Computed values

PBEsol+DMFT gives a neutral sulfur vacancy (V_S) (site 3 of 3) in BeLa3CrS7 in P63, #173 (supercell size: 24 atoms) (remark: not the ground state) a largest screened d-shell local moment in the paramagnetic phase of 3.912 μB and a largest instantaneous d-shell moment m_inst of 4.022 μB.

PBEsol+DMFT predicts that Nb3Mo2CrC4N2 in C2/m, #12 (remark: not the ground state) has a largest screened d-shell local moment in the paramagnetic phase of 0.781 μB, a largest instantaneous d-shell moment m_inst of 2.044 μB and an effective mass enhancement of 1.414.

PBEsol+DMFT predicts that a sheet of VTe5 in Cmcm, #63 (2 monolayers) has a largest screened d-shell local moment in the paramagnetic phase of 1.457 μB and a largest instantaneous d-shell moment m_inst of 2.171 μB.

PBEsol+DMFT predicts that a (10-11) slab of Nb4VSn2 in R-3m, #166 (8.0 Å thick layer) has a largest screened d-shell local moment in the paramagnetic phase of 0.932 μB, a largest instantaneous d-shell moment m_inst of 2.177 μB and an effective mass enhancement of 1.387.